ordered Sc0.5Al0.5N (C2/m), ε_biax = +0.8% in the (010) plane by DFT-LDA => calculated bandgap 0.68 eV
cubic PbTiO3 by hybrid DFT (HSE06) => calculated bandgap 2.76 eV
HfSiO4 (Ima2), ε_[100] = +0.5%, uniaxial by HSE06@PBE => calculated bandgap 6.14 eV; vs expt.: unstrained HfSiO4 (amorphous): band gap = 6.0 eV
HfSi (Cmmm), started as Amm2 by DFT (PBEsol) => calculated bandgap 0.00 eV
GeSiO4 (Cmmm) by revPBE => calculated bandgap 3.16 eV
ordered In0.75Ga0.25Se0.5S0.5 (P3m1), ε_biax = +4.5% in the (0001) plane by HSE06@PBE (remark: doubtful: the step to a band edge, which was taken from another method's bands, may not hold here) => calculated bandgap 0.00 eV
MgZnF4 (I41/amd), at 7.5 GPa by rev-vdW-DF2 => calculated bandgap 4.60 eV
ScB3N4 (P-43m), on the lattice of AlB3N4 by DFT (PBE) => calculated bandgap 2.85 eV